Ir$_2$PdMg$_3$ (Cmmm, No. 65) by DFT (LDA) => calculated E$_{gap}$ 0.00 eV
Ti$_3$Ir$_2$NiAl$_3$ (P$\bar{6}$2m, No. 189), biaxial ε$_∥$ = +4.5%, (0001) plane by hybrid DFT (HSE06) => near-Fermi-level density of states (DOS, window half-width ≈ 0.2 eV) 0.181 states/eV per atom, strain-induced change in total energy 64.87 meV/atom, half-trace of the in-plane stress tensor (compression negative) 14.60 GPa
RuCu$_3$ (I4/mmm, No. 139) by optPBE-vdW => cell volume per atom 12.7 Å^3/atom
Ga$_2$Al$_2$PBi$_3$ (Amm2, No. 38) by PET-OMat-S (machine-learned potential) (remark: without LO-TO splitting) => ω$_{max}$(Γ) 359 cm^-1
MgInAlTe4 (I-4), -1% uniaxial strain along [100] by DFT (r2SCAN) => lowest optical-branch frequency at the BZ center (negative for an imaginary mode) 55.76 cm^-1, mean high-frequency relative permittivity 6.954, static refractive index n(0) averaged over directions 2.637
Cd$_2$SiO$_4$ (P$\bar{3}$m1, No. 164) by SOGGA => heat of formation -1.78 eV per atom
BaSb (C2/m, No. 12) by DFT (LDA) => near-Fermi-level density of states (DOS, window half-width ≈ 0.2 eV) 0.275 states/eV per atom, average band velocity magnitude at E$_F$ 2.866 10⁵ m/s
monoclinic AcAs4K2LaLi4 (C2/m, no. 12), (001) biaxial strain, ε = +1% by HISS+SOC => calculated smallest direct gap 1.636 eV